We ran PET-OMat-S (machine-learned potential) on a neutral H interstitial in MoTe2 (space group P21/m) (24-atom cell, Mo-rich) (remark: doubtful: it includes the strain energy of another functional's geometry) and found that its energy of formation is 0.37 eV.
We ran DFT (r2SCAN) on the neutral point defect Ta_Nb in ordered YTa₀.₅Nb₀.₅O₄ (space group No. 5) (48-atom cell, from the pure elements) and found that its energy of formation is -0.56 eV.
When the neutral point defect Ge_Mg in MgGeN₂ (space group No. 156) (under +1.6% of biaxial strain in the (0001) plane (on the ordered crystal's own axes), 36-atom cell, from the pure elements) is calculated with MACE-MPA-0 (machine-learned potential), the energy of formation is 1.01 eV.
When a neutral Te vacancy in Cd2SeTe (space group R3m) (under -1.2% of biaxial strain in the (0001) plane ({111} on the underlying cubic axes), 28-atom cell, from the pure elements) is calculated with AM05 (remark: doubtful: it includes the strain energy of another functional's geometry), the energy of formation is 2.24 eV.
When a neutral Mg vacancy in MgZnO2 (space group R-3m) (32-atom cell, from the pure elements) is calculated with WC (remark: doubtful: it includes the strain energy of another functional's geometry), the energy of formation is 8.09 eV.
We ran DFT (PBE) on a neutral O vacancy (site 2 of 3) in Si2GeO6 (space group C2) (36-atom cell, from the pure elements) (remark: doubtful) and found that its energy of formation is 5.33 eV.
We ran PBE+D4 on the neutral point defect Se_Bi in BiSbSeTe₂ (space group No. 2) (30-atom cell, from the pure elements) (remark: doubtful: it includes the strain energy of another functional's geometry) and found that its energy of formation is 1.47 eV.
When the neutral point defect Va_Sb (next to 1 Al and 3 In) in ordered In₀.₂Ga₀.₄Al₀.₄Sb (space group No. 8) (30-atom cell, from the pure elements) is calculated with PET-OMat-S (machine-learned potential), the energy of formation is 1.75 eV.
When a neutral N interstitial in PtTe (space group R-3m) (28-atom cell, Te-rich) is calculated with PET-OMat-S (machine-learned potential), the energy of formation is 2.84 eV.
When a neutral W vacancy (next to 6 Si, 4 Ti and 2 W) in TiW2NbSi4 (space group Pmm2) (32-atom cell, from the pure elements) is calculated with DFT (r2SCAN), the energy of formation is 1.46 eV.
When a neutral N vacancy (site 3 of 6) in InScN2 (space group Cm) (36-atom cell, from the pure elements) is calculated with PET-OMat-S (machine-learned potential), the energy of formation is 1.83 eV.
We ran DFT (PBEsol) on the neutral point defect Zr_Pb (4-fold site) in lead zirconium titanium oxide Pb₃ZrTi₂O₉ (space group No. 6) (30-atom cell, from the pure elements) and found that its energy of formation is -2.49 eV.